DFT results

cubic Ni<sub>4</sub>Be<sub>3</sub>Ge (Im-3m) by r²SCAN → ΔH<sub>f</sub> -0.3 eV atom⁻¹
hexagonal K<sub>6</sub>AuTlSe<sub>3</sub> (P6<sub>3</sub>mc) by r2SCAN+rVV10 → volume 33 A^3/atom
orthorhombic Na<sub>2</sub>InPb (Pmmm) by GGA-PBEsol → ΔH<sub>f</sub> -0.1 eV atom⁻¹
SmAgSe2 (P3m1), temperature: 300, carriers: holes, doping: 19 by phonons at Γ and the response to a field (PBEsol) → static permittivity entered in the AMSET transport calculation 17.0, effective PO phonon energy ħω_PO 23 meV
orthorhombic CeNiSi<sub>2</sub> (Cmcm) by r²SCAN → mass density 6.25 g/cm3, energy above the lowest-energy combination of other phases -40 meV atom⁻¹, atomization energy per atom 5.34 eV atom⁻¹, DOS at E<sub>F</sub> 0.94 per eV per atom [experiment: density = 6.12 g/cm³ (CeNiSi2 type, X-ray density, X-ray diffraction)]
cubic Y<sub>3</sub>GeC (Pm-3m) by r2SCAN, for the best-conducting or the mean polarisation (remark: above a zero of ε1 at 0.66 eV that is too damped to count) → E<sub>pl</sub> of the lowest plasmon mode (best-conducting or average polarization) 10.47 eV
triclinic SrPbZnI<sub>6</sub> (P1) by r2SCAN+rVV10 → magnetization M 0.0 μ_B/atom
tetragonal ScPd<sub>3</sub>H<sub>2</sub> (I4/mmm) by phonons alone in r2SCAN, at 300 K → r2SCAN electron mean free path at 300 K 16.0 nm
hexagonal RaGaSiH (P6<sub>3</sub>mc) by HSE → theoretical min. direct gap 0.79 eV
cubic fluoroperovskite RbBeF<sub>3</sub> by HSE → theoretical band gap 9.5 eV
SrPb2F6 (I4/mmm) by r²SCAN → static dielectric constant ε<sub>0</sub> 20
AgGaGeS4 (I-4) by r²SCAN → high-frequency dielectric constant ε<sub>∞</sub> (r2SCAN) 5.85